When YNiGe2 (Cmcm) is calculated with GGA-PBEsol, the calculated electronic band gap is 0.00 eV. We ran r²SCAN on the (001) surface of BaMgO2 (Pnma) (12.0 Å film) and found that its calculated electronic band gap is 3.37 eV. We ran rVV10 on an isolated sheet of MnPt2Se6 (C2/m) (1L nanosheet) and found that its calculated electronic band gap is 0.57 eV. We ran GGA-PBEsol on In4P3As (11-20) (R3m) (10.5 Å slab) and found that its calculated electronic band gap is 0.94 eV.